Bi(0001) on SiO2(111) (α-cristobalite structure) was studied in r²SCAN+rVV10 (remark: this method failed a lab check: a work of adhesion's change between two substrates), where its ideal work of separation equals 0.15 J/m^2, its work of adhesion (capped at twice the metal surface energy) equals 0.15 J/m^2 and its angle of contact equals 121 °. Within r²SCAN+rVV10, the rhombohedral As(0001)/SiO₂(101) [I4̄2d] interface (remark: this method failed a lab check: work of separation) is found to have an ideal work of separation of 0.17 J/m^2. Within r²SCAN+rVV10, the cubic Si(111)/orthorhombic Ag₃PSe₄(010) interface is found to have an ideal work of separation of 1.42 J/m^2 and an interface dipole (ID) of -0.29 eV. Within r²SCAN+rVV10, Tl(0001) in contact with ζ-Fe2N-structured Mo₂C(101) is found to have an ideal work of separation of 1.75 J/m^2. Within r²SCAN+rVV10, the rhombohedral CuRhO₂(101̄4)/tetragonal BaS₃(100) interface is found to have an ideal work of separation of 1.50 J/m^2 and an interface dipole (ID) of 1.73 eV. Within r²SCAN+rVV10, P-3m1 Ta2C(01-11) on I-42d SiO2(100) (remark: this method failed a lab check: work of separation) is found to have an ideal work of separation of 1.58 J/m^2. Within r²SCAN+rVV10, P21/m NbSe3(001) on Pnna GeAsSe(001) (remark: this method failed a lab check: work of separation) is found to have an ideal work of separation of 0.26 J/m^2. Within r²SCAN+rVV10, P-43m Cu3VS4(100) on P63mc MgTe(11-20) is found to have an ideal work of separation of 0.33 J/m^2. the cubic Sc₄C₃(110)/tetragonal InGaAs₂(100) [zincblende (110)] interface was studied in r²SCAN+rVV10, where its ideal work of separation equals 1.95 J/m^2. Within r²SCAN+rVV10, the SiO₂(101) [P4₁2₁2]/rhombohedral ZnSnF₆(011̄2) interface is found to have an ideal work of separation of 1.51 J/m^2 and an interface dipole (ID) of -1.46 eV. Within r²SCAN+rVV10, the B1 LaBi(100)/tetragonal NbP(001) interface (remark: the work of separation and contact potential missed their lab checks) is found to have an ideal work of separation of 1.27 J/m^2 and a work function of LaBi minus that of NbP of -0.76 eV. the rhombohedral Al₂O₃(011̄2)/trigonal SiO₂(011̄1) interface was studied in r²SCAN+rVV10, where its ideal work of separation equals 1.48 J/m^2 and its interface dipole (ID) equals -0.49 eV. the tetragonal NbAs(001)/bct In(001) interface was studied in r²SCAN+rVV10 (remark: the work of separation and contact potential missed their lab checks), where its ideal work of separation equals 0.95 J/m^2 and its work function of NbAs minus that of In equals 0.32 eV. TiAl(101) in contact with lithium niobate-structured LiTaO₃(112̄0) was studied in r²SCAN+rVV10 (remark: this method failed its lab check), where its ideal work of separation equals 2.08 J/m^2, its work of adhesion (capped at twice the metal surface energy) equals 2.08 J/m^2 and its angle of contact equals 89 °. the tetragonal MoSi₂(001)/cubic BAs(100) interface was studied in r²SCAN+rVV10 (remark: this method failed a lab check: work of separation), where its ideal work of separation equals 1.94 J/m^2. I41md NbAs(001) on Pm-3m UO3(110) was studied in r²SCAN+rVV10 (remark: this method failed a lab check: work of separation), where its ideal work of separation equals 0.75 J/m^2. Fe(110) in contact with Si₃N₄(101̄0) (α-silicon nitride type) was studied in r²SCAN+rVV10 (remark: this method failed its lab check), where its ideal work of separation equals 2.52 J/m^2, its work of adhesion (capped at twice the metal surface energy) equals 2.52 J/m^2 and its angle of contact equals 97 °. Within r²SCAN+rVV10, the 6H SiC(0001)B/yellow TlI(010) interface is found to have an ideal work of separation of 0.47 J/m^2, a minimum interfacial distance of 2.49 Å and an interface dipole (ID) of 0.59 eV. Within r²SCAN+rVV10, Pm-3m TmIn3(110) on R-3c Al6Ge5(10-11) (remark: this method failed a lab check: work of separation) is found to have an ideal work of separation of 1.50 J/m^2. the cubic Si(111)/orthorhombic Pb₃O₄(110) interface was studied in r²SCAN+rVV10, where its ideal work of separation equals 1.67 J/m^2 and its interface dipole (ID) equals -0.03 eV. the orthorhombic Bi₂SiO₅(100)/cubic AlAs(110) interface was studied in r²SCAN+rVV10, where its ideal work of separation equals 1.80 J/m^2. the tetragonal TaO₂(100)/rhombohedral Al₆Ge₅(101̄1) interface was studied in r²SCAN+rVV10 (remark: this method failed a lab check: work of separation), where its ideal work of separation equals 1.58 J/m^2. Within r²SCAN+rVV10, P63/mmc Ti2AlN(0001) on Cm B4C(010) (remark: this method failed a lab check: work of separation) is found to have an ideal work of separation of 4.39 J/m^2. Within r²SCAN+rVV10, the tetragonal NbAs(001)/cubic GaN(110) interface (remark: this method failed a lab check: work of separation) is found to have an ideal work of separation of 1.18 J/m^2.